formula; space group; theory; bulk modulus [GPa]; lab value
Ca16HfV15O48; P-1; r2SCAN+U; 185; -
hexagonal BaTiO3; P6_3/mmc; r²SCAN; 156; BaTiO3 (P4mm): bulk modulus 162 GPa
NaCaMnO4; Cmcm; r2SCAN+U; 80; -
L12 TiIr3; Pm-3m; r²SCAN; 320; -
PbGeS2; Pmc2_1; r2SCAN+rVV10; 42; -
Pb3Tb14Se24; C2; r2SCAN+rVV10; 66; -
Mg2Sn3O8; P6_3mc; r²SCAN; 132; -
ErAsTe; Pnma; r2SCAN+rVV10; 75; -
Fe7PdSe16; R-3; r²SCAN; 108; -
V6CrSi; Pm-3; r²SCAN; 186; -
Y5Al3C4; P4/mbm; r²SCAN; 108; -
Zr8C4O3; R-3m; r²SCAN; 196; -
Ac5SiSe4; I4/m; r2SCAN+rVV10; 66; -
Tl6CdBr8; Fm-3m; r2SCAN+rVV10; 20; -
Mg2MnSbO6; P1; r2SCAN+U; 168; -
Cu5Sn2Te7; C2; r²SCAN; 54; -